Simulation summary

With DFT (r2SCAN), we obtain for yttrium iridium silicide (Y$_3$Ir$_2$Si$_4$) (C2/m) an elastic constant C$_{44}$ of 51.4 GPa, an elastic constant C$_{55}$ of 81.7 GPa, an elastic constant C$_{66}$ of 52.4 GPa, an elastic constant C$_{15}$ of -27.0 GPa, an elastic constant C$_{25}$ of -17.4 GPa and an elastic constant C$_{35}$ of -41.7 GPa. Calculations on the Y-Mg-Al compound Y$_5$Mg$_4$Al$_4$ (I4/m) with DFT (r2SCAN) yield an elastic constant C$_{11}$ of 67.8 GPa, an elastic constant C$_{12}$ of 54.9 GPa, an elastic constant C$_{13}$ of 43.4 GPa, an elastic constant C$_{33}$ of 87.1 GPa, an elastic constant C$_{44}$ of 51.8 GPa and an elastic constant C$_{66}$ of 45.7 GPa. Calculations on the Sc-Ti-In compound Sc$_4$TiIn$_5$ (P4/mmm) with DFT (r2SCAN) yield an elastic constant C$_{11}$ of 125 GPa, an elastic constant C$_{12}$ of 49.6 GPa, an elastic constant C$_{13}$ of 52.0 GPa, an elastic constant C$_{33}$ of 130 GPa, an elastic constant C$_{44}$ of 64.3 GPa and an elastic constant C$_{66}$ of 47.5 GPa. Calculations on MgCrP$_2$O$_7$ (C2) with r2SCAN+U yield an elastic constant C$_{46}$ of 22.9 GPa.